First-principles data

Task: estimate the DFT (LDA) result for Rh substituting for Sn (site 2 of 2) in SnS2 in R-3m (1 in 12) (remark: doubtful: it relaxed to a cell whose proportions differ from the given one's by over 8%).
Answer: net spin magnetization integrated over the cell 0.000 Bohr magnetons and maximum atom-resolved spin moment 0.000 Bohr magnetons

Task: estimate the vdW-DF result for orthorhombic Li12As2BiP in Imm2.
Answer: me* 0.31 mₑ

Task: estimate the DFT-r2SCAN result for CsRbAg6Te4 in C2/m.
Answer: hole effective mass (harmonic mean over directions) 0.546 mₑ, GH 6.84 GPa, Young's modulus (Voigt–Reuss–Hill average) 17.26 GPa, mixing enthalpy with respect to P-3m1 RbAg3Te2 and P-3m1 CsAg3Te2 1.010 meV atom⁻¹, ν_VRH 0.262 and aggregate compressional wave velocity VP 2.055 km/s

Task: estimate the TM result for the Sb_Te defect in tetragonal Mg2AgAlTe4 in I-42m (1-in-20 replacement).
Answer: computed maximum gap around the Fermi energy 1.451 eV and computed occupied-unoccupied gap 0.279 eV

Q: What does DFT-r2SCAN give for CdSn8 in I4/mmm?
A: The ΔEf is 0.22 eV per atom.

Task: estimate the SevenNet-0 (machine-learned potential) result for the Hg_Ga defect (site 3 of 6) in rhombohedral Ga6AlP6As in R3m (1-in-18 replacement).
Answer: substitution energy E_sub 1.33 eV

Q: What does DFT-r2SCAN give for a (11-20)-oriented trigonal Si3CGe2 surface in P3m1 (3.6 Å thick layer)?
A: The electron affinity (EA) is 4.37 eV.

Task: estimate the DFT-HSE06 result for Ni substituting for Cu in La2Pd3CuAl4 in P-4m2 (1 in 4).
Answer: substitution energy E_sub -0.32 eV

Task: estimate the DFT-HSE06 result for a neutral N interstitial in Nb8Mn in I4/mmm (27-atom cell) (remark: doubtful).
Answer: average DOS within approximately ±0.4 eV of the Fermi level 0.779 states/eV per atom

Task: estimate the PET-MAD-S 1.6+D3(BJ) (machine-learned potential) result for tetragonal ordered Ba0.25Sr0.75S in P4/mmm (remark: without LO-TO splitting).
Answer: highest optical phonon frequency at Γ 270 cm⁻¹

Q: What does DFT (LDA) give for the Hf_Ti defect in orthorhombic TiIrSi in Pnma (with 12.5% hafnium)?
A: The average DOS within approximately ±0.4 eV of the Fermi level is 0.638 states/eV per atom.

Q: What does BEEF-vdW give for the neutral Va_Sc defect in hexagonal Sc2AsTe in P63/mmc (simulation box of 32 atoms) (remark: doubtful: the average over energy may be far from the value at the Fermi level itself, and can even change the other way)?
A: The average DOS within approximately ±0.4 eV of the Fermi level is 0.428 states/eV per atom.

Task: estimate the r²SCAN+rVV10 result for Cl substituting for F in LaSF in P-6m2 (1 in 18).
Answer: substitution energy E_sub 4.00 eV

Task: estimate the DFT-r2SCAN result for the Sn_Ga defect (14-fold site) in tetragonal YPd4Ga8 in I4/mmm (with 12.5% tin).
Answer: lattice parameter c 5.580 angstrom, average of the 14 shortest interatomic distances from the doping site 3.053 angstrom and per-atom volume change ΔV/V0 3.569 %

Q: What does DFT-r2SCAN give for the P_S defect in tetragonal In2S2Te in I41md (1-in-12 replacement)?
A: The substitution energy E_sub is 2.30 eV.

Q: What does DFT-PBEsol give for the (100) surface of PtNi4Cu4 in I4/mmm (11.4 Å film) (remark: doubtful: a missing or small moment may come from starting with too little spin, or none)?
A: The γ_surf is 2.42 J/m².

Q: What does DFT-HSE06 give for a (11-20)-oriented hexagonal ScAgGa surface in P63/mmc (4.4 Å thick layer) (remark: doubtful: it includes the strain energy of another functional's geometry)?
A: The γ_surf is 1.20 J/m².

Task: estimate the SCAN+rVV10 result for orthorhombic Mg2RhIn in Cmcm.
Answer: average DOS within approximately ±0.4 eV of the Fermi level 0.411 states/eV per atom

Task: estimate the DFT-PBEsol result for the As_Ga defect in V2GaC MAX phase (1-in-8 replacement).
Answer: substitution energy E_sub 0.10 eV

Q: What does TASK give for the neutral Va_Ta defect in orthorhombic HfTa2C2 in Immm (simulation box of 35 atoms)?
A: The average DOS within approximately ±0.4 eV of the Fermi level is 0.302 states/eV per atom.

Q: What does DFT (LDA) give for triclinic CuCoCl3Br in P1?
A: The average DOS within approximately ±0.4 eV of the Fermi level is 0.724 states/eV per atom, the spin polarisation of the electronic states near the Fermi level is -41.79 % and the maximum atom-resolved spin moment is 2.471 Bohr magnetons.

Q: What does DFT-PBEsol give for the neutral P_i defect in orthorhombic ordered Ga0.75Al0.25P0.75Sb0.25 in Pmm2 (simulation box of 32 atoms)?
A: The computed maximum gap around the Fermi energy is 0.632 eV and the computed occupied-unoccupied gap is 0.000 eV.

Task: estimate the DFT-r2SCAN result for a (101)-oriented tetragonal Ca2Rh surface in I4/mcm (4.6 Å thick layer).
Answer: mean nearest-neighbour distance 2.706 angstrom, vertical distance between the film's topmost and bottommost nuclei 3.148 angstrom and minimum nearest-neighbour distance 2.634 angstrom

Task: estimate the DFT-HSE06 result for a neutral Ir vacancy in Hf5IrGa2 in Fmmm (32-atom cell).
Answer: average DOS within approximately ±0.4 eV of the Fermi level 0.708 states/eV per atom